Calculated properties

Formula, Symmetry, Case, Theory, Remark, Result
trigonal MoVSTe₃, "P3m1, no. 156", "neutral antisite S on the Mo sublattice (S_Mo), 24-atom host supercell", r2SCAN+rVV10, -, electronic density of states near the Fermi level (within about 0.4 eV) 0.380 states/eV per atom; spin polarization near the Fermi level 11.97 %; net μ_spin per cell 5.761 Bohr magnetons; maximum local spin moment 1.185 Bohr magnetons
orthorhombic Ti-Nb-Al compound TiNbAl₆, "Cmmm, no. 65", "Sn incorporated on the Al sublattice (Sn_Al) (site 2 of 3), Sn doping level: 4.17%", r²SCAN, -, electronic density of states near the Fermi level (within about 0.4 eV) 0.277 states/eV per atom
C₄AsP₃Te₂, -, sheet, GGA-PBE, -, electronic density of states near the Fermi level (within about 0.4 eV) 0.220 states/eV per atom
tetragonal gallium tin telluride GaSnTe₂, "P4/mmm, no. 123", "neutral missing Ga atom (v_Ga), 32-atom host supercell", GGA-PBEsol, -, electronic density of states near the Fermi level (within about 0.4 eV) 0.453 states/eV per atom
Ir3Al, Pm-3m, -, DFT-LDA, -, electronic density of states near the Fermi level (within about 0.4 eV) 0.927 states/eV per atom
bcc Fe, Im-3m, "Zn substituting for Fe, 1 in 32", r²SCAN, -, electronic density of states near the Fermi level (within about 0.4 eV) 0.671 states/eV per atom; spin polarization near the Fermi level -36.26 %; net μ_spin per cell 78.32 Bohr magnetons; maximum local spin moment 2.689 Bohr magnetons
trigonal ordered Sn₀.₅Ge₀.₂₅Si₀.₂₅, "P3m1, no. 156", "Sb incorporated on the Si sublattice (Sb_Si) (next to 4 Sn), 1/8 substitution", AM05, -, electronic density of states near the Fermi level (within about 0.4 eV) 0.199 states/eV per atom
monoclinic Cu-Zn compound Cu₇Zn, "P2/m, no. 10", "neutral missing Cu atom (v_Cu) (site 4 of 5), 32-atom host supercell", r2SCAN+rVV10, -, electronic density of states near the Fermi level (within about 0.4 eV) 0.297 states/eV per atom
tetragonal Ag-In-Sn compound Ag₆InSn, "P4/mmm, no. 123", -, WC, -, electronic density of states near the Fermi level (within about 0.4 eV) 0.308 states/eV per atom
orthorhombic platinum palladium silicide PtPdSi₂(100) surface, "Pmn2₁, no. 31", 7.1 Å thick film, GGA-PBE, -, electronic density of states near the Fermi level (within about 0.4 eV) 0.401 states/eV per atom
δ-WN, -, "Mn incorporated on the W sublattice (Mn_W), 1/18 substitution", GGA-PBE, -, electronic density of states near the Fermi level (within about 0.4 eV) 0.484 states/eV per atom; spin polarization near the Fermi level -4.36 %; net μ_spin per cell 3.375 Bohr magnetons; maximum local spin moment 3.217 Bohr magnetons
orthorhombic Ru-Rh-Ni-Al compound Ru₂RhNiAl₄, "Pmm2, no. 25", "neutral antisite Ni on the Al sublattice (Ni_Al) (next to 6 Al, 2 Rh and 6 Ru), 32-atom host supercell", GGA-PBEsol, -, electronic density of states near the Fermi level (within about 0.4 eV) 0.381 states/eV per atom
rhombohedral gallium carbide Ga₄C, "R-3m, no. 166", -, GGA-PBE, -, electronic density of states near the Fermi level (within about 0.4 eV) 0.287 states/eV per atom
tetragonal CuZrSiAs, "P4/nmm, no. 129", "Hf incorporated on the Zr sublattice (Hf_Zr), Hf doping level: 12.5%", RPBE, -, electronic density of states near the Fermi level (within about 0.4 eV) 0.201 states/eV per atom
C15 Zn₂Hf, "Fd-3m, no. 227", "Zr incorporated on the Hf sublattice (Zr_Hf), 1/8 substitution", GGA-PBEsol, -, electronic density of states near the Fermi level (within about 0.4 eV) 0.912 states/eV per atom
tetragonal copper thallium telluride Cu₂TlTe₂, "I4/mmm, no. 139", "neutral antisite Cu on the Tl sublattice (Cu_Tl), 25-atom host supercell", GGA-PBEsol, -, electronic density of states near the Fermi level (within about 0.4 eV) 0.369 states/eV per atom
monoclinic hafnium carbide Hf₆C₅, "C2/m, no. 12", -, optB88-vdW, -, electronic density of states near the Fermi level (within about 0.4 eV) 0.234 states/eV per atom
MoTi3S8, Cmmm, -, GFN1-xTB (tight binding), doubtful: it relaxed to a cell whose proportions differ from the given one's by over 8%, electronic density of states near the Fermi level (within about 0.4 eV) 0.880 states/eV per atom
monoclinic ordered W₀.₅Mo₀.₅Te₂, "P2₁/m, no. 11", -, optB88-vdW, -, electronic density of states near the Fermi level (within about 0.4 eV) 0.317 states/eV per atom
hexagonal niobium tungsten sulfide NbWS₄, "P-6m2, no. 187", "Cl incorporated on the S sublattice (Cl_S) (next to 3 W), 1/16 substitution", DFT-LDA, -, electronic density of states near the Fermi level (within about 0.4 eV) 0.372 states/eV per atom
tetragonal VNb₂CN₂, "I4/mmm, no. 139", "neutral antisite Nb on the vanadium sublattice (Nb_V), 30-atom host supercell", WC, -, electronic density of states near the Fermi level (within about 0.4 eV) 0.519 states/eV per atom
TaCrMoC3, P3m1, "V substituting for Ta, under +1% of biaxial strain in the (0001) plane, 11.1% V", GGA-PBE, -, electronic density of states near the Fermi level (within about 0.4 eV) 0.523 states/eV per atom; spin polarization near the Fermi level 8.61 %; net μ_spin per cell 14.97 Bohr magnetons; maximum local spin moment 1.618 Bohr magnetons
tetragonal Ru-Pt-Co-Al compound RuPtCoAl₃, "P4mm, no. 99", "Cu incorporated on the Ru sublattice (Cu_Ru), 1/4 substitution", GGA-PBEsol, -, electronic density of states near the Fermi level (within about 0.4 eV) 0.390 states/eV per atom; maximum local spin moment 0.545 Bohr magnetons
rhombohedral hafnium zirconium nitride Hf₂Zr₂N₃, "R3m, no. 160", -, GGA-PBEsol, doubtful, electronic density of states near the Fermi level (within about 0.4 eV) 0.435 states/eV per atom
orthorhombic hafnium molybdenum silicide HfMoSi, "Pnma, no. 62", -, GGA-PBEsol, -, electronic density of states near the Fermi level (within about 0.4 eV) 0.433 states/eV per atom
monoclinic strontium hafnium niobium oxide Sr₂HfNbO₆, "P2₁/c, no. 14", -, GGA-PBEsol, -, electronic density of states near the Fermi level (within about 0.4 eV) 0.241 states/eV per atom; energy relative to the composition-weighted average of SrHfO₃ and SrNbO₃ in their Pnma forms 37.64 meV/atom
HfMoSi2C4, P3m1, -, GGA-PBEsol, -, electronic density of states near the Fermi level (within about 0.4 eV) 0.283 states/eV per atom
hexagonal ordered Ta₀.₂₅Nb₀.₇₅N, "P-6m2, no. 187", "O incorporated on the N sublattice (O_N) (next to 6 Nb), O doping level: 25%", WC, -, electronic density of states near the Fermi level (within about 0.4 eV) 0.372 states/eV per atom
rhombohedral potassium lead phosphide K₂Pb₃P, "R-3m, no. 166", -, r²SCAN, doubtful, electronic density of states near the Fermi level (within about 0.4 eV) 0.395 states/eV per atom
Ti2CN, Pmm2, "neutral N vacancy, 32-atom cell", GGA-PBE, "doubtful: the average over energy may be far from the value at the Fermi level itself, and can even change the other way", electronic density of states near the Fermi level (within about 0.4 eV) 0.667 states/eV per atom
monoclinic ordered Ta₀.₂₅Nb₀.₇₅As₀.₅P₀.₅, "Cm, no. 8", -, GGA-PBEsol, -, electronic density of states near the Fermi level (within about 0.4 eV) 0.253 states/eV per atom
AgSn2, Fm-3m, "Ga substituting for Sn, 1 in 16", r²SCAN, doubtful, electronic density of states near the Fermi level (within about 0.4 eV) 0.460 states/eV per atom